First-principles data

YBi3Mo4N12 (C2) / vdW-DF3-opt2 / mean atomic volume 16 Å³/atom
TiTaCoSi2 (I-4m2) / MS0 (remark: doubtful: it includes the strain energy of another functional's geometry) / formation energy -0.2 eV per atom
rocksalt scandium monoselenide, -4.5% biaxial strain in the (111) plane / DFT (r2SCAN) / electronic density of states near the Fermi level (within about 0.2 eV) 0.543 states/eV per atom / mean Fermi velocity ⟨vF⟩ 6.633 10⁵ m/s / elastic strain energy 30.53 meV per atom / mean in-plane normal stress in the tension-positive convention -5.474 GPa
Ca3NiMnO6 (R-3c) / PBEsol+U (remark: not the ground state) / magnetic moment 0.5 μB per atom
Sc4GaC2Pb (P-6m2) / hybrid DFT (HSE06) / c33 210.7 GPa / c44 56.62 GPa / Poisson's ratio νH in the Hill approximation 0.214 / speed of sound (longitudinal, polycrystalline) 5.792 km s⁻¹ / polycrystalline shear wave velocity 3.492 km s⁻¹ / Debye temperature from elastic constants 438.8 K
Mn6FeInO2 (Fm-3m), -3.6% biaxial strain in the (001) plane, other dimensions held / DFT (r2SCAN) / magnetic moment 2.4 μB per atom
ZrTi2V6 (C2/m), at 10 GPa / optPBE-vdW / electronic density of states near the Fermi level (within about 0.2 eV) 1.530 states/eV per atom
Ti3Ru4Ge4 (Immm) / DFT (PBEsol) / mean atomic volume 15 Å³/atom
UHg2 (P6/mmm) / DFT (r2SCAN) (remark: doubtful) / lowest optical phonon frequency at Γ (imaginary shown as negative) 48.21 cm^-1
Al2FeCu2 (I4/mmm) / MACE-MPA-0 (machine-learned potential) (remark: without LO-TO splitting) / ω_max(Γ) 310 cm^-1
C4Br6 (R-3m), at 4.5 GPa / r²SCANh / calculated smallest direct gap 3.375 eV
Fe4MnGa5 (P4/mmm) / DFT (PBEsol) / mean atomic volume 12 Å³/atom
YCo2B2 (I4/mmm) / DFT (PBEsol) / mass per unit volume 6.641 g/cm3 / average nearest-neighbor distance 2.157 angstrom / unit cell dimension a 3.511 angstrom / unit-cell edge length c 9.267 angstrom / ⟨d⟩ from the B site to its 5 NNs 2.144 angstrom; vs experimental value: a = 3.56 Å (298 K)
C4H9NO4Se (Pc), at 4.5 GPa / rVV10 / calculated band gap 3.2 eV
hexagonal strontium nickelate, +0.8% biaxial strain in the (11-20) plane / PET-MAD-S 1.6 (machine-learned potential) / elastic strain energy 1.268 meV per atom / mean in-plane normal stress in the tension-positive convention 2.052 GPa
Mg4ZnGa (P4/mmm) / DFT (PBEsol) / electronic density of states near the Fermi level (within about 0.2 eV) 0.395 states/eV per atom
MgIr2O6 (Cmmm) / MACE-MPA-0 (machine-learned potential) / mean atomic volume 11 Å³/atom
NaAuS2 (C2/m) / optPBE-vdW / calculated band gap 0.5 eV
MgHCl (P63/mmc) / DFT (r2SCAN) / conduction-band effective mass 0.43 m₀
Nb7Co6 (R-3m), at 16 GPa / DFT (r2SCAN) / ΔV/V -6.081 %
Cu4Zn3 (Immm), at 2.5 GPa / HISS / calculated band gap 0.0 eV
Co3Ni3Ru2 (Pmmm) / PET-OMat-S (machine-learned potential) / lowest optical phonon frequency at Γ (imaginary shown as negative) 129.2 cm^-1
Y3Ru2Sn (P4/mmm) / hybrid DFT (HSE06) / electronic density of states near the Fermi level (within about 0.2 eV) 0.344 states/eV per atom / Hill shear modulus 43.40 GPa / E_VRH 113.2 GPa / c11 167.1 GPa / c12 65.25 GPa / c13 74.36 GPa
Sc4ZrFe5 (P4/mmm), at 4 GPa / DFT (r2SCAN) (remark: doubtful: the run may have ended in a false, metastable or unconverged electronic or spin state) / mean atomic volume 16 Å³/atom